Computed values

r2SCAN+D3(BJ) gives bismuth selenoiodide (BiSeI) (#12) (keeping the BiSI lattice) a lowest q = 0 optical phonon frequency ν$_{opt}$ (minus sign if imaginary) of 40.79 cm-1.